Calculated properties

rev-vdW-DF2 predicts that a single In atom adsorbed on graphene (remark: the same calculation in r2SCAN+rVV10 missed its lab check on metal adatoms) has an adsorption energy from the free atom (negative if bound) of -0.900 eV.

DFT-r2SCAN gives a (33-61) twin in TaN (WC prototype) a radius of the largest interstitial hole, to the nearest nucleus of 2.15 Å.

scalar-relativistic MP2 predicts that a neutral Ru atom interacting with a neutral Pt atom in vacuum (lowest electronic state found, head-on collision, by centre-of-mass energy) (remark: not checked against measurements; lacks spin-orbit coupling, which matters here; far from CCSD(T), as second order isn't enough) has a distance of closest approach (at 1 eV) of 1.774 Å, a distance of closest approach (at 3 eV) of 1.715 Å and a distance of closest approach (at 10 eV) of 1.592 Å.

harmonic transition-state theory on rev-vdW-DF2 gives the reaction CH2CO* → CHCO* + H* on W(110) (remark: this method missed its lab check on barriers) a log10 of the forward rate constant in s⁻¹ (200 °C) of 9.1, a log10 of the forward rate constant in s⁻¹ (300 °C) of 9.9, a log10 of the forward rate constant in s⁻¹ (400 °C) of 10.4, a log10 of the backward rate constant in s⁻¹ (300 °C, per site at unit coverages) of 2.4 and a log10 of the reaction probability per collision from the gas (300 °C) of 0.0.

transition-state theory on PBEsol gives an isolated Ru adatom at the B-type step (triangular microfacet) on Pt(111) (remark: the same calculation in r2SCAN+rVV10 missed its lab check on barriers) a rate per path of hopping on the terrace (25 °C) of 5.8e+08 s⁻¹, a rate per path of hopping on the terrace (100 °C) of 3.2e+09 s⁻¹, a rate per path of hopping on the terrace (250 °C) of 2.3e+10 s⁻¹ and a rate per path of hopping on the terrace (400 °C) of 6.7e+10 s⁻¹.

DFT-HSE06 predicts that a substitutional Ni impurity at the Si site in 3C-SiC has a distance from the Ni atom to its nearest neighbour, C (charge -1) of 1.98 Å and a displacement of the Ni atom from the lattice site (charge -1) of 0.00 Å.

rev-vdW-DF2 predicts that the conversion of adsorbed CH3C(C)C(CH)(CH3)O and adsorbed oxygen into adsorbed CH3C(C)C(C)(CH3)O and adsorbed OH on Ru(0001) (remark: this method missed its lab check) has an activation barrier from the separately adsorbed reactants of 1.46 eV.

HSE06 on r²SCAN geometries predicts that an O atom (bonded to 4 Zn; 3.50 Å from the defect) at interstitial H (charge -1; as a hydroxyl; nearest metals Zn at 2.2 Å, Zn at 2.3 Å, Zn at 2.4 Å, Zn at 2.6 Å and In at 2.8 Å) in indium zinc oxide (amorphous, 1 In per 3 Zn) (remark: such values missed their lab check; a learned potential made the glass; it may ionize in a larger cell; metals trap two of the electrons, and in HSE06 such forms are almost never as stable as charge +1) has a quadrupole coupling C_Q of ¹⁷O of 5.22 MHz.

r²SCAN+rVV10 predicts that the reaction O-H* + RuCp2 → O-Ru(C5H5)* + CpH (RuCp2 = bis(cyclopentadienyl)ruthenium) on OH-terminated amorphous Ta2O5 (4.7 OH nm⁻²) (1.27 nm² cell) (remark: not checked against measurements; one patch of a glass that a learned potential made; the slab has a lower form) has a reaction energy (from the separated reactants to the adsorbed products) of -0.19 eV, a reaction energy (from the separated reactants to the separated products) of 1.22 eV and a desorption energy of the gaseous product of 1.42 eV.

HSE06 + one-dimensional multiphonon theory gives a substitutional Cr impurity at the Zr site in monoclinic ZrO2 (net spin 2 μB at charge 0 and 3 μB at charge -1) (remark: the host also self-traps holes; near or past the s-wave limit, so it only shows fast capture; depends on where the coupling is taken; such values missed their lab check badly, and real capture can be far faster) a direct multiphonon capture cross-section at 300 K (hole capture at charge -1) of 1.1e-14 cm², a direct multiphonon capture cross-section at 150 K (hole capture at charge -1) of 1.7e-14 cm², a direct multiphonon capture cross-section at 450 K (hole capture at charge -1) of 9.5e-15 cm², a direct multiphonon capture coefficient at 300 K (hole capture at charge -1) of 7.1e-08 cm³/s and an activation energy of the capture cross-section near 300 K (hole capture at charge -1) of -0.01 eV.

r²SCAN+rVV10 predicts that cation–anion codoped Pca2₁ ZrO2 (Y on 3.12% of cation sites, F on 1.56% of anion sites) (stress-free, one quasi-random Zr31YO63F cell) (remark: not checked against measurements) has a theoretical band gap (counting any defect levels) of 4.41 eV.

RPBE//r²SCAN+rVV10 predicts that an inhibitor layer of imidazole (bound by imidazole → C3H3N2* + ½ H2) on clean (111) surface of copper (1.48 nm² cell) (remark: r2SCAN+rVV10 missed its lab check on layers' densities and losses) has a saturation coverage (until sites run out or further molecules gain over 0.5 eV less than the first) of 4.7 molecules per nm².

harmonic transition-state theory on RPBE//rev-vdW-DF2 predicts that the reaction CH3CH2CH3* → CH3CHCH3* + H* on Si-terminated C49-TiSi2(021) (axes a < c < b) has a log10 of the backward rate constant in s⁻¹ (300 °C, per site at unit coverages) of 0.2 and a log10 of the reaction probability per collision from the gas (300 °C) of -18.5.

DD-PBE0 on HSE06 geometries gives the B-Ge pair (B_Si–Ge_Si) in alpha-quartz SiO2 (P3_221, trigonal) (charge +1, spin 1, about C1 symmetry, nucleus: O with 1 B at 1.41 Å and 1 Si at 1.66 Å, 2.2 Å from the atom with the most spin) (remark: HSE06, which gave the structure, may spread the hole too far) an isotropic ¹⁷O hyperfine coupling a of -31.6 MHz, an axial ¹⁷O hyperfine coupling b (A∥ = a + 2b) of -23.0 MHz, a quadrupole coupling eQVzz/h of ¹⁷O of 5.79 MHz and a net spin on the atom (in its Voronoi cell) of 0.282 electrons.

a collision-limit estimate on CCSD(T)//PBE0-D3(BJ) with Lindemann falloff predicts that the gas-phase reaction CH3Cl → CH3 + Cl (remark: not checked against measurements) has a log10 of an upper bound on the rate constant in s⁻¹ (300 °C, in 100 Pa of N2) of -18.2.

DD-PBE0 on HSE06 geometries gives a vacancy of Ti in rutile TiO2 (P42/mnm) (charge 0, spin 1, about C1 symmetry, nucleus: Ti with 6 O at 1.75 to 2.41 Å, 3.12 Å from the atom with the most spin) (remark: the state is in doubt) an isotropic ⁴⁷Ti hyperfine coupling a of -0.36 MHz, an axial ⁴⁷Ti hyperfine coupling b (A∥ = a + 2b) of -0.69 MHz, a quadrupole coupling eQVzz/h of ⁴⁷Ti of 45.2 MHz and a net spin on the atom (in its Voronoi cell) of 0.008 electrons.

DFT-r2SCAN gives an O atom (bonded to 2 In and 1 Ga; 3.07 Å from the defect) at an O vacancy holding one H (charge +1; as H on metal; the missing O was bonded to 1 In, 1 Ga and 2 Zn; nearest metals Ga at 1.7 Å, In at 2.2 Å, Zn at 2.9 Å, Zn at 3.0 Å and Zn at 3.0 Å) in amorphous In-Ga-Zn oxide (In:Ga:Zn = 3:1:2) (remark: such values missed their lab check; a learned potential made the glass; includes a lasting rearrangement of the glass) a quadrupole coupling C_Q of ¹⁷O of 4.35 MHz and a field-gradient asymmetry η of 0.52.

r²SCAN+rVV10 gives a shorted capacitor of wurtzite AlN (0001) between Al(111) electrodes (8 cation planes thick, fcc Al strained to fit the film, abrupt single-domain model, polarized from bottom to top, with one N moved from the film's outermost layer into the electrode at the top interface, one per 58 Å², neutral cell, planes counted from the interface that the polarization points away from) (remark: not checked against measurements; an electrode reconstructed) a mean cation Bader charge in cation plane 7 of 2.31 e and a mean cation Bader charge in cation plane 8 of 1.83 e.

r²SCAN+rVV10 predicts that polar orthorhombic (Pca21) HfO2 with Cr on 6.25% of the cation sites and compensating vacancies on 1.56% of the O sites (stress-free, one quasi-random Hf30Cr2O63 cell) has an effective coordination number of Cr of 5.4, a mean bond length of Cr of 2.004 Å, an effective coordination number of Hf of 6.6, a mean bond length of Hf of 2.125 Å, an effective coordination number of O of 3.4 and a mean bond length of O of 2.117 Å.

DFT-HSE06 gives a regular Si-Si bond with added 2 F near the interface of SiO2 on Si(001) (model 2) (1.9 Å into the Si from interface 1) (remark: one site in one model; the defect moves or rebonds away from this site; not checked against measurements) a binding energy (positive if bound) relative to 2 free F atoms (charge +1 before and after) of 7.82 eV.

DFT-HSE06 predicts that a Co interstitial defect in cubic SrTiO3 (remark: a lower state may be missing; a further charge may be stable; the carriers may be the host's own; a charge may not be stable; this method missed its lab check) has a highest stable charge of 5 e.

DD-r²SCAN gives a substitutional As impurity at the O site in monoclinic HfO2 (P2_1/c, monoclinic) (on the O site with 3 Hf neighbours at a mean 2.08 Å, net spin 0 μB at charge +3 and 1 μB at charge +2, in a metastable form at charge +3) (remark: it has rearranged away from the named sites; one charge is never the lowest (negative U); such barriers missed their lab check, and real ones can be far lower) a classical capture barrier from the configuration-coordinate curves (electron capture at charge +3) of 1.68 eV and a Marcus capture barrier (electron capture at charge +3) of 0.51 eV.

r²SCAN+SOC + Boltzmann transport with a constant mean free path predicts that Sr3Ge2N2 (P2_1/m, monoclinic) (r2SCAN structure, axes b < a < c) (remark: not checked against measurements) has a transverse orbital magnetoresistance Δρ/ρ (averaged over three axes, with field times mean free path at 100 T nm) of 1.2 %, a transverse orbital magnetoresistance Δρ/ρ (averaged over three axes, with field times mean free path at 1000 T nm) of 70 %, a longitudinal orbital magnetoresistance Δρ/ρ (averaged over three axes, with field times mean free path at 100 T nm) of 1.0 % and a longitudinal orbital magnetoresistance Δρ/ρ (averaged over three axes, with field times mean free path at 1000 T nm) of 53 %.

r²SCAN on r²SCAN+rVV10 geometries gives a surface Ir atom (bonded to H and 9 Ir, and to S of the adsorbate; 0.1 Å above the adsorbate-free surface's top heavy atom; one of 2 alike) beside reacted H2S (split into S (on Ir) and 2 × H (on Ir)) on pristine iridium (111) substrate (coverage 0.98 per nm²) (remark: other products may be lower) a Bader charge of Ir (ground state) of 0.05 e and a Bader charge of Ir (with the core hole, counting its charge) of -0.10 e.